Calculated properties

| crystal | case | theory | remark | result |
|---|---|---|---|---|
| second intermediate in the aqueous cleavage of the Y-O bond of Y(OH)2(H2O)-OY(OH)2(H2O) (a cluster model of Y2O3) by H2O2 (keeping its O-O bond) | 3 further explicit waters, etchant at 1 mol/L, a path on which the metal first binds the new group; at this point: with the bond whole and a new group other than water on the metal | ωB97M-V/SMD//B3LYP-D4 | - | Wiberg bond index of the Y–O bond to the leaving group 0.49; net atomic charge of the yttrium centre from intrinsic atomic orbitals 1.50 e; IAO-derived partial atomic charge on the O being displaced -0.83 e |
| the Nb adatom on Al-terminated D022 Al3Nb(103) | ideal cut, lowest-energy termination | DFT-PBEsol | not checked against measurements; its lowest form is Nb on Al's site plus Al adatom; uses lower magnetic states in which it wasn't relaxed; this ideal face wouldn't be stable in equilibrium | effective formation energy, measured from the perfectly stoichiometric bulk crystal at 300 °C 1.38 eV |
| the aqueous cleavage of the Ga-P bond of GaCl2(H2O)-PH2 (a cluster model of GaP) by acid hydrolysis with H3O⁺ | 3 further explicit waters, etchant at 1 mol/L, hydrolysis | ωB97M-V/C-PCM//B3LYP-D4 | this method missed its lab check; includes the metal's uptake of water; the metal may hold too few waters | Gibbs free energy of the reactant complex relative to the separated reactants at 25 °C 33.7 kJ mol⁻¹; free energy ΔG at 25 °C of the first activated complex, for transfer of H, taking the separated reactants as zero 57.4 kJ mol⁻¹; Gibbs free energy of the intermediate (bond intact, no new ligand other than water on the metal) relative to the separated reactants at 25 °C 7.7 kJ mol⁻¹; G(TS2) − G(separated reactants) for the Ga–P bond-breaking step at 25 °C 13.6 kJ mol⁻¹; product-complex free energy at 25 °C, referenced to the free reactants 8.8 kJ mol⁻¹ |
| amorphous phase of In-Ga-Zn-O with 2:1:1 cation stoichiometry | Ga atom (bonded to 5 O; 3.15 Å from the defect) at an O vacancy holding two H (charge +2; as one H on metal and a hydroxyl; the missing O was bonded to 3 In; nearest metals In at 1.9 Å, In at 2.1 Å, In at 2.3 Å, In at 3.1 Å and Ga at 3.3 Å) | HSE06 on r²SCAN geometries | such values missed their lab check; a learned potential made the glass | C_Q (e²qQ/h) of ⁷¹Ga 17.7 MHz |
| originally bare (0001) face of alpha-Al2O3 with 0.7 oxygen atoms removed per square nanometer and 2 Cl put in place of each | 1.37 nm² surface cell | r²SCAN+rVV10 | - | mean Bader charge before modification of surface Al bonded to 1 Cl of the added atoms 2.55 e; Q_Bader (mean, after modification) of surface Al bonded to 1 added Cl 2.56 e; mean interatomic distance, prior to modification, along the Al–O back bonds that stay intact, for surface Al binding 1 added Cl 1.687 angstrom; d_bb(Al–O), mean over intact back bonds, after modification, surface Al bonded to 1 added Cl 1.762 angstrom |
| free pair of neutral hydrogen and arsenic atoms | best candidate found for the electronic ground state | scalar-relativistic r²SCAN | - | energy of the HOMO with the atoms 0.6 Å apart -6.88 eV; energy of the HOMO with the atoms 0.7 Å apart -6.65 eV; energy of the HOMO with the atoms 0.8 Å apart -6.50 eV; energy of the HOMO with the atoms 0.9 Å apart -6.40 eV; energy of the HOMO with the atoms 1 Å apart -6.33 eV; energy of the HOMO with the atoms 1.1 Å apart -6.28 eV |
| scandium-doped Hf0.5Zr0.5O2 in the polar Pca2_1 phase, Sc on 6.25% of cation sites with compensating V_O on 1.56% of O sites | (001) film under +1% biaxial strain, one quasirandom Hf15Zr15Sc2O63 supercell, lowest of the unconstrained polarization-reversal paths found, 32 f.u. reversed | HSE06 on r²SCAN+rVV10 geometries | - | theoretical band gap (at the transition state) 5.10 eV |
| dissociative (e,2e) reaction of gas-phase GaH(OH) leading to neutral Ga(OH) and the H⁺ ion | - | B2GP-PLYP-D3(BJ)//ωB97X-D3(BJ) | not checked against measurements | thermochemical threshold E_th(0 K) 14.56 eV |
| product complex of the gas-phase reaction Al(CH3CH(CH3)O)(CH3)2 + Si(OH)(OSiH3)3 → Al(CH3)2(OH) + Si(OSiH3)3(OCH(CH3)2) | singlet; second reactant: a molecular model of a lone silanol; surface modeled: silica | ωB97X-D3(BJ) | - | r(Si–O) for the bond made in the reaction 1.68 angstrom; Mayer bond order for the silicon–oxygen bond established in the course of the reaction 0.94 |
| single W atom on freestanding h-BN monolayer with a 21.8° tilt grain boundary of pentagon-heptagon (5-7) pairs containing N-N bonds | - | r²SCAN+rVV10 | not checked against measurements; the highest hop lies on one face, not in the crossing; assumes that the spin changes freely | ΔE‡ for passage through the sheet from the most stable site 3.43 eV |
| gas-phase dissociation Ir(acac)2⁺ → Ir(acac) + acac⁺ (rearranged) | acac: acetylacetonato | ωB97M-V//ωB97X-D3(BJ) | not checked against measurements | D(0 K) 6.47 eV |
| free pair of neutral calcium and germanium atoms | lowest-energy electronic solution found, vs. two non-interacting atoms | scalar-relativistic r²SCAN | not checked against measurements | E_int at R = 0.2 Å 11710.5 eV; E_int at R = 0.25 Å 7136.8 eV; E_int at R = 0.3 Å 4617.1 eV; E_int at R = 0.35 Å 3158.1 eV; E_int at R = 0.4 Å 2263.0 eV; E_int at R = 0.45 Å 1647.6 eV |
| polar Pca2₁ HfO2 with anion-site N at 3.12% and charge-compensating O vacancies at 1.56% of the O sites | (111) film, ε_biaxial = -2%, Hf32O61N2 per cell | DFT (LDA) | not checked against measurements | theoretical band gap (counting any defect levels) 3.43 eV |
| cleavage of hydrogen from surface-bound SiH2F2, with SiHF2 and H both staying adsorbed, on tetragonal MoSi2(112) terminated by silicon | - | rev-vdW-DF2 | this method missed its lab check; the barrier may be too low, as DFT didn't follow the whole path | E_TS − E_IS, with the adsorbed reactant as initial state 0.40 eV; TS energy vs. gas-phase reactant 0.16 eV |
| H/Si(111) (1 ML, one H on each top Si) | C atom (in C5H3F6O2; bonded to H, O and 2 C) of reacted hexafluoroacetylacetone (enol) (turned into C5H3F6O2 (with H from the slab, on Si)), adsorption density 0.87 nm⁻² | r²SCAN+rVV10 | other products may be lower | d(C–H) 1.10 angstrom; d(C–O) 1.43 angstrom; minimum bond distance r_min(C–C) 1.49 angstrom; maximum bond distance r_max(C–C) 1.53 angstrom; vertical distance above the highest heavy atom of the adsorbate-free surface 2.6 angstrom |
| splitting of chemisorbed Ir(C2H4) into a iridium adatom and adsorbed C2H4 on Ir(211) | - | non-spin-polarized r²SCAN+rVV10//rev-vdW-DF2 | the same calculation in rev-vdW-DF2 missed its lab check; these minima needn't be the lowest | ΔE‡_fwd relative to the local minimum adjoining the TS on the reactant side 0.145 eV; reverse reaction barrier, E_b,rev, from the minimum reached by downhill relaxation from the TS to the product side 0.277 eV |
| Te⁺ + OH + 2e⁻ product channel in the electron ionization of gas-phase Te(OH) | - | r²SCAN-D4//ωB97X-D3(BJ) | not checked against measurements | thermochemical threshold E_th(0 K) 11.63 eV |
| Cu in place of one Co atom in the top plane of the ferromagnetic Co(0001) surface | - | rev-vdW-DF2 | - | height h of Cu above the top atoms of the bare surface 0.18 angstrom; Cu displacement from the ideal lattice site 0.18 angstrom; Cu–Co nearest-neighbour distance 2.49 angstrom; Bader charge on Cu -0.11 e; change in the slab's magnetic moment -1.8 μB; maximum atomic displacement d_max in the host 0.03 angstrom |
| SrTiO3 in the amorphous state | reaction Ti-O + H2O → Ti-OH + H-O of one molecule with one Ti-O bond, single site picked for low TS energy, d(Ti–O) = 1.8 Å, attacked Ti coordination 5 O, leaving O coordination 1 Ti + 3 Sr, angles to the bond at that O = 94°, 105°, 156° | rev-vdW-DF2 on r²SCAN+rVV10 geometries | the same calculation in r2SCAN+rVV10 missed its lab check on reaction energies; a learned potential made the glass; other bonds change too; the search is unsure in glasses with a metal; the molecule splits at another bond first; the attacked bond doesn't fully break | reaction energy relative to the gas-phase molecule and the pristine glass (negative = exothermic) -0.76 eV |
| amorphous phase of In-Ga-Zn-O with 2:2:1 cation stoichiometry | O atom (bonded to 1 In, 1 Ga and 2 Zn at 1.85 to 2.21 Å), defect-free, melt-quenched sample 3 | DFT-r2SCAN | such values missed their lab check; a learned potential made the glass | ¹⁷O C_Q -2.05 MHz; asymmetry parameter of the nuclear quadrupole interaction 0.78 |
| ZB AsIn | titanium substituting for indium (TiIn), net charge +1 e | DFT-r2SCAN | - | Ti displacement from the ideal lattice site 0.00 angstrom |
| formation of Al(CH3CH(CH2)CH3)3* and I* from Al(CH3CH(CH2)CH3)3I* on the Al-terminated (001) facet of θ-phase CuAl2 | - | RPBE//rev-vdW-DF2 | - | E_TS − E_IS, with the adsorbed reactant as initial state 0.47 eV |
| the reaction CF3CHO* → CF3CO* + H* on Rh(111) | - | optB88-vdW//rev-vdW-DF2 | not checked against measurements | surface reaction energy ΔE, each adsorbate in its own cell -0.36 eV |
| otherwise clean (2×4)-reconstructed (001) surface of InP with mixed dimers | reaction C2H5* + H* → C2H6(g) (recombinative desorption) at the two atoms of one dimer (In-C2H5 and P-H), 2.77 nm² surface cell | rev-vdW-DF2//r²SCAN+rVV10 | r2SCAN+rVV10 missed its lab check on barriers; a higher saddle may lie on the way; the surface rearranged as it relaxed | activation energy E_a 1.47 eV; E_b,rev referenced to the adsorbed products 1.81 eV |